Computed values

[DFT (r2SCAN)] interstitial nitrogen impurity at the [1-10]-axis Σ9 (221) symmetric tilt boundary in RuAl (CsCl prototype), solute coverage of 1.25 nm⁻²: shortest N–Al interatomic distance = 1.93 angstrom, shortest N–Ru interatomic distance = 1.99 angstrom, Bader partial charge on the N solute = -1.59 e, solute-induced expansion normal to the boundary (relative to the clean boundary) = 0.07 angstrom
[optB88-vdW//r²SCAN+rVV10] amorphous TiO2 with 4.1 OH per nm², reaction [C2H3O2]* + HfCl4 → Cl* + [C2H3O2]HfCl3* at a full inhibitor layer of acetic acid (bound by AcOH + OH* → C2H3O2* + H2O; 4.1 per nm²), less one molecule per cell,, 1.46 nm² cell (remark: not checked against measurements; one patch of a glass that a learned potential made): E_TS relative to the separated reactants = -0.36 eV, activation barrier relative to the adsorbed state = 0.82 eV, E(adsorbed products) − E(separated reactants) = -1.46 eV
[harmonic transition-state theory on rev-vdW-DF2] surface reaction SiF2CH3(a) → CH3(a) + SiF2(a) over Si-terminated PtSi(011) (axes b < a < c) (remark: this method missed its lab check on barriers): log10 k_fwd (s⁻¹) at 200 °C = -0.8, log10 k_fwd (s⁻¹) at 300 °C = 1.4, log10 k_fwd (s⁻¹) at 400 °C = 3.0, log10 of the backward rate constant in site⁻¹ s⁻¹ at 300 °C and unit coverages = -0.8
[DD-r²SCAN] alpha-quartz silica (P3221), osmium-on-silicon substitution (OsSi), overall spin moment 3 μB when the defect charge is -1, 2 μB when it is -2, metastable arrangement when it is -2 (remark: such barriers missed their lab check, and real ones can be far lower): classical electron capture barrier at charge -1 from the configuration coordinate diagram = 0.02 eV, Marcus barrier for conduction-band electron capture by the -1 charge state = 0.01 eV
[transition-state theory on HSE06-D3(BJ)//r²SCAN+rVV10] H/Si(001)-(2×1) with ε∥ = −1.5%, reaction GeH4(g) + H* → GeH3* + H2(g) (exchange with a surface group; the molecule's Ge atom gives one of its own H atoms to the leaving group, and takes the surface's) at a surface Si atom, surface cell area 2.29 nm² (remark: not checked against measurements; a lower path may exist): log10 of the reaction rate per free site in s⁻¹ from the gas at 1 Torr and 400 °C = -9.3, log10 of the reaction rate per free site in s⁻¹ from the gas at 1 Torr and 600 °C = -6.0, log10 of the reaction rate per free site in s⁻¹ from the gas at 1 Torr and 800 °C = -3.8, log10 of the reaction rate per free site in s⁻¹ from the gas at 1 Torr and 1000 °C = -2.3, log10(k/s⁻¹) from the adsorbed state at 400 °C = -2.2, log10(k/s⁻¹) from the adsorbed state at 600 °C = 1.4
[DLPNO-CCSD(T)/CBS//B3LYP-D4 plus ωB97M-V/SMD solvation] aqueous cleavage of the Si-Si bond of SiH3-SiH3 (a cluster model of silicon) by water, in neat water with 3 additional explicit waters, direct route without adduct formation (remark: this method missed its lab check; the change with temperature is unreliable): log10 k (Eyring, per bond, k in s⁻¹, 80 °C, pure water) = -10.4, log10 k (Eyring, per bond, k in s⁻¹, 160 °C, pure water) = -7.4
[hybrid DFT (HSE06)] alpha-GeTe, gadolinium incorporated on the germanium sublattice (remark: this method missed its lab check): highest stable charge state = 1 e, lowest stable charge state q = 0.00 e
[r²SCAN (VASP)] silicon carbide (P63mc), In_Si at the (4,1) SF on (0001), 4H polytype, Zhdanov notation read toward the Si face, charge state -1, relative to its bulk h site on the lower-energy side of the polar fault (remark: not checked against measurements; uncertain by about 0.005 eV from the potential step across the fault): site energy at 0.3 Å from the fault center toward the cation face (cubic stacking) = 0.027 eV, relative defect energy ΔE at a cubic (k) site 2.2 Å from the fault mid-plane towards the anion-polar face = 0.097 eV, site energy ΔE in a hexagonal (h) stacking environment, 2.8 Å from the centre of the planar defect towards the cation-terminated face = -0.069 eV, relative defect energy ΔE at a cubic (k) site 4.7 Å from the fault mid-plane towards the anion-polar face = 0.114 eV, relative defect energy ΔE at a cubic (k) site 9.8 Å from the fault mid-plane towards the anion-polar face = 0.106 eV
[r²SCAN with semicore states] amorphous InGaZnO4 of low density (5.24 g/cm³), Zn atom (bonded to 4 O at 1.95 to 2.18 Å), defect-free, quenched sample 4 (remark: such values missed their lab check; a learned potential made the glass): C_Q (e²qQ/h) of ⁶⁷Zn = 26.0 MHz
[RPBE//r²SCAN+rVV10] β-ZrF4 (-111) surface, reaction Zr(py)2* + 4 F* → Zr vacancy + ZrF4(py)2(g) (py = pyridine) at a top Zr atom (originally bonded to 6 F), surface unit cell of 1.80 nm² (remark: not checked against measurements; a state may be metastable): energy cost of releasing the etch product from the surface into the gas phase = -0.48 eV
[r²SCAN+rVV10//rev-vdW-DF2] P adatom layer on the NiSi (010) facet with mixed nickel/silicon termination (axis convention b < a < c), 1.16 nm² surface supercell (remark: not checked against measurements; at best metastable in rev-vdW-DF2): average formation energy per adsorbate with respect to PH3 and H2 gases, 15.6 adsorbates/nm² = -0.53 eV
[PBE0-D3(BJ)/SMD//B3LYP-D4] solution-phase Si–Cl scission by H3PO4 (halogen-etched silicon model cluster Si(SiH3)3–Cl, water as solvent), 3 additional explicit H₂O, etchant at 1 mol L⁻¹, associative reaction path (remark: this method missed its lab check; no saddle was found, so a constrained structure stands in for it): Gibbs free energy of TS2 (Si–Cl bond cleavage) relative to the separated reactants at 25 °C = 73.1 kJ/mol